Calculated properties

C15 HfW2 in Fd-3m, ion: W, by: vacancy | the learned potential PET-MAD (on structures that it relaxed and DFT didn't) | migration barrier for W by vacancies, by a learned potential 1.32 eV | migration barrier for W by vacancies in all three directions, by a learned potential 1.32 eV